monoclinic Pr2ScIrO6 in P21/c, monoclinic
functional: DFT (r2SCAN)
remark: 4f moments left out
magnetic moment: 0.0 Bohr magnetons per atom

SrGeF4 in P4/nmm
functional: DFT (r2SCAN)
magnetic moment: 0.0 Bohr magnetons per atom

trigonal Dy2MgO2Cl4 in P-3m1, trigonal
functional: rev-vdW-DF2
remark: 4f moments left out
magnetic moment: 0.0 Bohr magnetons per atom

orthorhombic CsCuO in Cmcm, orthorhombic
functional: DFT (r2SCAN)
magnetic moment: 0.0 Bohr magnetons per atom

Ca4IrN3 in C2/m
functional: r2SCAN+rVV10
magnetic moment: 0.0 Bohr magnetons per atom

hexagonal Ra10V6O25 in P-6, hexagonal
functional: DFT (r2SCAN)
magnetic moment: 0.0 Bohr magnetons per atom

hexagonal Ti2GeN in P63/mmc, hexagonal
functional: DFT (r2SCAN)
magnetic moment: 0.0 Bohr magnetons per atom

K2GeBr6 in I4/m
functional: r2SCAN+rVV10
magnetic moment: 0.0 Bohr magnetons per atom

orthorhombic ThSbS in Immm, orthorhombic
functional: DFT (r2SCAN)
magnetic moment: 0.0 Bohr magnetons per atom

tetragonal Cs3Ga8Pb in I-4m2, tetragonal
functional: DFT (r2SCAN)
magnetic moment: 0.0 Bohr magnetons per atom

ScMoN2 in P63/mmc
functional: r2SCAN+rVV10
magnetic moment: 0.0 Bohr magnetons per atom

Cs2O in P-31m
functional: r2SCAN+rVV10
magnetic moment: 0.0 Bohr magnetons per atom

Mg2WRe2O12 in Pbcn
functional: DFT (r2SCAN)
magnetic moment: 0.0 Bohr magnetons per atom

tetragonal AcAsTe3S in P4/nmm, tetragonal
functional: r2SCAN+rVV10
magnetic moment: 0.0 Bohr magnetons per atom

rhombohedral ordered PbBr0.5Cl1.5 in R3m, rhombohedral
functional: r2SCAN+rVV10
magnetic moment: 0.0 Bohr magnetons per atom

matlockite-type lead fluoroiodide
functional: HSE06+D3
magnetic moment: 0.0 Bohr magnetons per atom

orthorhombic KCa2ScO4 in Cmmm, orthorhombic
functional: r2SCAN+rVV10
magnetic moment: 0.0 Bohr magnetons per atom

trigonal GaSi2As in P3m1, trigonal
functional: DFT (r2SCAN)
magnetic moment: 0.0 Bohr magnetons per atom

Li2BaCd2Ge2 in R-3m
functional: r2SCAN+rVV10
magnetic moment: 0.0 Bohr magnetons per atom

orthorhombic K2TeS2 in Imm2, orthorhombic
functional: r2SCAN+rVV10
magnetic moment: 0.0 Bohr magnetons per atom

Mg4Al4Si3 in Immm
functional: DFT (r2SCAN)
magnetic moment: 0.0 Bohr magnetons per atom

rock-salt barium monoxide
functional: r2SCAN+rVV10
magnetic moment: 0.0 Bohr magnetons per atom

3R-MoTe2 in R3m
functional: r2SCAN+D4
magnetic moment: 0.0 Bohr magnetons per atom

CaCdO2 in I41/amd
functional: DFT (r2SCAN)
magnetic moment: 0.0 Bohr magnetons per atom